DFT results

HSE06 hybrid DFT gives MoAsF in R3m a calculated direct gap Eg,dir of 2.167 eV.
GGA-PBE gives tetragonal Ta₂NbB₂ in No. 127 a formation energy of -0.67 eV per atom.